DFT results

1. ZrHf2S2Se4 (P3m1): HSE06+D3(BJ) bulk modulus B0 44 GPa
2. Sc4PS3 (Pm-3m): PET-OMAD-S (machine-learned potential) bulk modulus B0 106 GPa
3. Sr3Ba3S2Se4 (Cm): MACE-MPA-0+D3(BJ) (machine-learned potential) bulk modulus B0 43 GPa
4. YRh2Zn3 (P6/mmm): PBEsol bulk modulus B0 135 GPa
5. HfY2Mg3 (P4/mmm): PET-OMAD-S (machine-learned potential) bulk modulus B0 49 GPa
6. AlInZnSe3S (P1): PBEsol bulk modulus B0 38 GPa
7. TaNbPd2 (P4/mmm): MACE-MPA-0 (machine-learned potential) bulk modulus B0 203 GPa
8. Ga2Ru2YB (P4/mmm): PBEsol bulk modulus B0 165 GPa
9. Sn2Be2P3As (C2): SevenNet-0+D3(BJ) (machine-learned potential) bulk modulus B0 76 GPa
10. Rh4Y3La (Cm): PBEsol bulk modulus B0 99 GPa
11. Sr4PbS5 (I4/mmm): PBEsol bulk modulus B0 55 GPa
12. In3P2As (P6_3mc): PBEsol bulk modulus B0 63 GPa
13. GaCsTe2 (C2): PBEsol bulk modulus B0 10 GPa
14. Zr2N2O (I4/mmm): WC bulk modulus B0 157 GPa
15. RuTiTe (F-43m): r2SCAN bulk modulus B0 159 GPa
16. Co3PtMn4 (Im-3m): PBEsol bulk modulus B0 212 GPa
17. Na3F2Cl (P-3m1): WC bulk modulus B0 33 GPa
18. InTl2KBr4 (P2/m): PBEsol bulk modulus B0 19 GPa
19. ZnNa3F6 (R3): SevenNet-l3i5 (machine-learned potential) bulk modulus B0 42 GPa
20. YAgSi (P-6m2): PBEsol bulk modulus B0 93 GPa
21. CuInSe2 (copper indium selenide) (P3m1): PBEsol bulk modulus B0 59 GPa; vs measured: CuInSe2 (chalcopyrite, I-42d): bulk modulus 62 GPa
22. Bi4SrBa3Cs4 (I-42m): PET-OMAD-S (machine-learned potential) bulk modulus B0 12 GPa
23. Sn5Ag (Cmmm): PET-OMat-S (machine-learned potential) bulk modulus B0 51 GPa
24. Cu2LiBa (R3m): PBEsol bulk modulus B0 34 GPa